[DFT (r2SCAN)] cubic ordered Ga0.25Al0.75P in P-43m: average volume per atom = 20 A^3/atom